DFT results

At the RPBE ΔSCF on r2SCAN+rVV10 geometries level, a surface Au atom (bonded to H and 9 Au; 0.1 Å above the adsorbate-free surface's top heavy atom; one of 4 alike) beside the adsorbed product of the step H2 → H* + H* (H2 dissociates at a bond to H) on adsorbate-free Au (111) facet (coverage 0.86 per nm²) (remark: the real surface's full reconstruction is left out; the product may have lower forms) shows a core-level Au 4f7/2 binding energy (from the Fermi level, calibrated to one measured line) of 83.75 eV and a core-level Au 4f7/2 binding-energy shift (relative to the substrate's own line) of -0.19 eV.